First-principles data

- hydroxylated (-111) face of monoclinic-phase ZrO2 bearing 4.5 bridging OH groups per square nanometer, C atom (in C6H13S; bonded to 3 H and C) of reacted HexSH (split into C6H13S (on Zr) and H (on O)), adsorbed at an areal density of 0.75/nm²: r2SCAN+rVV10 (remark: other products may be lower) interatomic distance between bonded C and H atoms 1.09 Å, C–C bond length 1.52 Å, vertical position with respect to the top non-H surface atom prior to adsorption 2.6 Å
- α-cristobalite SiO2(101) surface with 2.4 OSi(CH3)3 and 2.4 OH groups per nm², C atom (in C5H8O2; bonded to H and 2 C) of reacted acetylacetone (enol) (turned into C6H11O2 (with CH3 from the slab, on Si)), adsorbed at an areal density of 0.61/nm²: r2SCAN+rVV10 (remark: one of several forms of this termination; other products may be lower) interatomic distance between bonded C and H atoms 1.08 Å, d_min(C–C) 1.34 Å, max. C-C bond distance 1.51 Å, vertical position with respect to the top non-H surface atom prior to adsorption -0.4 Å
- TiN(100) (clean surface), C atom (bonded to 3 H and O) of intact adsorbed MeOH, adsorbed at an areal density of 0.86/nm²: r2SCAN+rVV10 interatomic distance between bonded C and H atoms 1.09 Å, interatomic distance between bonded C and O atoms 1.43 Å, vertical position with respect to the top non-H surface atom prior to adsorption 3.0 Å
- (2×2)-O/Ru(0001) (0.25 ML, hcp hollow), C atom (in C6H6, which has no bond to the surface; bonded to H and 2 C; one of 6 alike) of reacted Mo(C6H6)2 (split into C6H6Mo (on O and Ru) and C6H6 (with no bond to the surface)), adsorbed at an areal density of 0.99/nm²: r2SCAN+rVV10 (remark: other products may be lower) interatomic distance between bonded C and H atoms 1.08 Å, C–C bond length 1.39 Å, vertical position with respect to the top non-H surface atom prior to adsorption 2.6 Å
- pristine tungsten (110) substrate, C atom (in C2H5; bonded to 2 H and C, and to 3 W of the surface) of reacted GaEt3 (split into C4H10Ga (on W) and C2H5 (on W)), adsorbed at an areal density of 0.88/nm²: r2SCAN+rVV10 (remark: other products may be lower) interatomic distance between bonded C and H atoms 1.14 Å, C–C bond length 1.52 Å, shortest C–W bond length to the surface 2.31 Å, longest C–W(surf) bond length 2.39 Å, vertical position with respect to the top non-H surface atom prior to adsorption 1.7 Å
- bare (0001) face of beta-Si3N4, C atom (bonded to 2 H, C and S) of intact adsorbed EtSH, adsorbed at an areal density of 0.67/nm²: r2SCAN+rVV10 (remark: the surface is metastable, as it has a lower form; at best metastable, as a reacted form is lower) interatomic distance between bonded C and H atoms 1.09 Å, C–C bond length 1.51 Å, interatomic distance between bonded C and S atoms 1.84 Å, vertical position with respect to the top non-H surface atom prior to adsorption 2.1 Å
- Ir(111), with a quarter layer of O in fcc hollows (2×2), C atom (bonded to H and 2 C, and to Ir of the surface) of intact adsorbed MgCp2, coverage 0.98 per nm²: r2SCAN+rVV10 (remark: partly dissociated, with a bond stretched by over 18%) interatomic distance between bonded C and H atoms 1.10 Å, d_min(C–C) 1.47 Å, max. C-C bond distance 1.48 Å, C–Ir bond length to the surface 2.18 Å, vertical position with respect to the top non-H surface atom prior to adsorption 1.1 Å
- pristine molybdenum (110) substrate, C atom (in C12H11Mo; bonded to H, 2 C and Mo; one of 6 alike) of reacted Mo(C6H6)2 (split into C12H11Mo (on Mo) and H (on Mo)), adsorbed at an areal density of 0.89/nm²: r2SCAN+rVV10 (remark: other products may be lower) interatomic distance between bonded C and H atoms 1.08 Å, d_min(C–C) 1.42 Å, max. C-C bond distance 1.44 Å, interatomic distance between bonded C and Mo atoms 2.30 Å, vertical position with respect to the top non-H surface atom prior to adsorption 2.9 Å
- c-silicon, hydrogen-carbon pair (H_i–C_i), C1 geometry, q = -1: r2SCAN C–H bond length at the defect (64-site supercell, single k-point) 1.102 Å, net spin magnetic moment 0 Bohr magnetons
- a-InGaZnO4 (6.9 OH/nm²), C atom (bonded to 3 H and C) of intact adsorbed acetic acid, adsorbed at an areal density of 0.86/nm²: r2SCAN+rVV10 (remark: one small patch, and a learned potential made the glass; the surface is metastable, as it has a lower form) interatomic distance between bonded C and H atoms 1.09 Å, C–C bond length 1.49 Å, vertical position with respect to the top non-H surface atom prior to adsorption 0.4 Å
- pristine cobalt (0001) substrate, C atom (in C5H5Mg; bonded to H, 2 C and Mg; one of 5 alike) of reacted MgCp2 (split into C5H5Mg (on Co) and C5H5 (on Co)), adsorbed at an areal density of 1.19/nm²: r2SCAN+rVV10 (remark: other products may be lower) interatomic distance between bonded C and H atoms 1.08 Å, C–C bond length 1.42 Å, interatomic distance between bonded C and Mg atoms 2.34 Å, vertical position with respect to the top non-H surface atom prior to adsorption 4.3 Å
- a-Al2O3 (7.2 OH/nm²), C atom (bonded to H, O and C) of intact adsorbed benzaldehyde, adsorbed at an areal density of 0.90/nm²: r2SCAN+rVV10 (remark: one small patch, and a learned potential made the glass; the surface is metastable, as it has a lower form) interatomic distance between bonded C and H atoms 1.10 Å, interatomic distance between bonded C and O atoms 1.24 Å, C–C bond length 1.44 Å, vertical position with respect to the top non-H surface atom prior to adsorption 0.1 Å
- gaseous (3-dimethylaminopropyl)dimethylindium (InMe2(dmp)), C atom (bonded to 2 H, C and In), one molecule in free space: r2SCAN+rVV10 interatomic distance between bonded C and H atoms 1.09 Å, C–C bond length 1.53 Å, interatomic distance between bonded C and In atoms 2.20 Å
- pristine rhodium (111) substrate, C atom (in C2H6N; bonded to 3 H and N; one of 2 alike) of the adsorbed product of the step Hf(NMe2)4 → Hf(NMe2)3* + NMe2*, adsorbed at an areal density of 1.01/nm²: r2SCAN+rVV10 (remark: the product may have lower forms) interatomic distance between bonded C and H atoms 1.10 Å, interatomic distance between bonded C and N atoms 1.46 Å, vertical position with respect to the top non-H surface atom prior to adsorption 2.7 Å
- bare monoclinic HfO2(-111), C atom (bonded to H and 2 C, and to Hf of the surface) of intact adsorbed acetylacetone (enol), coverage 0.76 per nm²: r2SCAN+rVV10 (remark: at best metastable, as a reacted form is lower) interatomic distance between bonded C and H atoms 1.09 Å, d_min(C–C) 1.39 Å, max. C-C bond distance 1.53 Å, C–Hf bond length to the surface 2.72 Å, vertical position with respect to the top non-H surface atom prior to adsorption 1.1 Å
- gaseous butanol (BuOH), C atom (bonded to 2 H and 2 C; C-C 1.51 to 1.52 Å), isolated molecule: r2SCAN+rVV10 interatomic distance between bonded C and H atoms 1.10 Å